Calculations on the gas-phase dissociative ionization e⁻ + GaH3(AsH3) → GaH2(AsH3)⁺ + H + 2 e⁻ with r²SCAN-D4//ωB97X-D3(BJ) (remark: not checked against measurements) yield a thermochemical threshold energy at 0 K of 9.42 eV.
Calculations on Si-O bond breaking by HF + H$_{3}$O⁺ (aqueous, SiO_xN_y cluster model Si(NHSiH$_{3}$)$_{2}$(OH)-OSiH$_{3}$) (3 additional explicit water molecules, 1 M preassociated etchant, associative pathway) with ωB97M-V/SMD//B3LYP-D4 (remark: this method missed its lab check) yield a Gibbs energy barrier at 25 °C (largest rise from the reactants or any minimum reached first) of 40.6 kJ/mol and a log10 of the Eyring rate per bond in s⁻¹ (25 °C, 1 mol/L of preassociated etchant) of 5.7.